DFT results

## bilayer of WSSe (Se-W-S from the bottom) on WSSe (S-W-Se from the bottom) midway between AbA BcB and AbA CaC stacking, site order bottom to top, uppercase = anion, E_ext = D/ε0 along +z (up), fixed ions
DFT-LDA results
remark: not checked against measurements
total energy minus that of AbA BcB stacking in an applied vertical field of -2 V/nm: 16.53 meV per unit cell
total energy minus that of AbA BcB stacking in an applied vertical field of -1 V/nm: 16.31 meV per unit cell
total energy minus that of AbA BcB stacking in an applied vertical field of -0.4 V/nm: 16.18 meV per unit cell
total energy minus that of AbA BcB stacking in an applied vertical field of 0 V/nm: 16.08 meV per unit cell
total energy minus that of AbA BcB stacking in an applied vertical field of 0.4 V/nm: 15.98 meV per unit cell
total energy minus that of AbA BcB stacking in an applied vertical field of 1 V/nm: 15.84 meV per unit cell

## parallel bilayer of MoSe2 on WSe2 midway between AbA BcB and AbA CaC stacking, first letter is the lowest site, anion sites in capitals, strained into a common cell, applied E_⊥ = D/ε_0, positive toward the top layer, atoms fixed
rev-vdW-DF2 results
remark: not checked against measurements
total energy minus that of AbA BcB stacking in an applied vertical field of -2 V/nm: 18.04 meV per unit cell
total energy minus that of AbA BcB stacking in an applied vertical field of -1 V/nm: 17.76 meV per unit cell
total energy minus that of AbA BcB stacking in an applied vertical field of -0.4 V/nm: 17.58 meV per unit cell
total energy minus that of AbA BcB stacking in an applied vertical field of 0 V/nm: 17.46 meV per unit cell
total energy minus that of AbA BcB stacking in an applied vertical field of 0.4 V/nm: 17.34 meV per unit cell
total energy minus that of AbA BcB stacking in an applied vertical field of 1 V/nm: 17.15 meV per unit cell

## R-stacked 2L-MoSe2 halfway along the sliding coordinate connecting the AbA BcB and AbA CaC states, site order bottom to top, uppercase = anion, E_ext = D/ε0 along +z (up), fixed ions
r2SCAN+rVV10 results
remark: not checked against measurements
total energy minus that of AbA BcB stacking in an applied vertical field of -2 V/nm: 15.62 meV per unit cell
total energy minus that of AbA BcB stacking in an applied vertical field of -1 V/nm: 15.38 meV per unit cell
total energy minus that of AbA BcB stacking in an applied vertical field of -0.4 V/nm: 15.23 meV per unit cell
total energy minus that of AbA BcB stacking in an applied vertical field of 0 V/nm: 15.13 meV per unit cell
total energy minus that of AbA BcB stacking in an applied vertical field of 0.4 V/nm: 15.03 meV per unit cell
total energy minus that of AbA BcB stacking in an applied vertical field of 1 V/nm: 14.88 meV per unit cell

## R-stacked 2L-WSe2 halfway along the sliding coordinate connecting the AbA BcB and AbA CaC states, site order bottom to top, uppercase = anion, E_ext = D/ε0 along +z (up), fixed ions
r2SCAN+rVV10 results
remark: not checked against measurements
total energy minus that of AbA BcB stacking in an applied vertical field of -2 V/nm: 14.84 meV per unit cell
total energy minus that of AbA BcB stacking in an applied vertical field of -1 V/nm: 14.60 meV per unit cell
total energy minus that of AbA BcB stacking in an applied vertical field of -0.4 V/nm: 14.46 meV per unit cell
total energy minus that of AbA BcB stacking in an applied vertical field of 0 V/nm: 14.36 meV per unit cell
total energy minus that of AbA BcB stacking in an applied vertical field of 0.4 V/nm: 14.26 meV per unit cell
total energy minus that of AbA BcB stacking in an applied vertical field of 1 V/nm: 14.10 meV per unit cell